DFT results

* YCuOSe in P4/nmm, (100) slab, 5.8 Å slab: r2SCAN+D3(BJ)-ATM electron affinity χ 2.7 eV
* AlAsSiS in P3m1, two-dimensional (2D) nanosheet, 1 ML: HSEsol (remark: doubtful) electron affinity χ 3.9 eV
* sodium lithium beryllium arsenide NaLiBe₂As₂ in P-3m1, (11-20) slab, 9.5 Å slab: sX-LDA electron affinity χ 3.3 eV
* BaAl2S4, (100) film, about 8 Å thick (on the ordered crystal's own axes), with Te for the outermost S: PBEsol electron affinity χ 3.2 eV
* Bi₂SeO₆ in Ccce, (110) slab, 10.7 Å slab: HSE06 electron affinity χ 3.3 eV
* MgHg₂SeTe₂ in Cm, (010) slab, 9.0 Å slab: PBEsol+D3 electron affinity χ 4.2 eV
* Al5P3Sb2 in Imm2, (100) surface, 8.1 Å film: HISS electron affinity χ 4.0 eV
* ThNF in R-3m, (10-10) slab, 4.6 Å slab: r²SCAN electron affinity χ 2.4 eV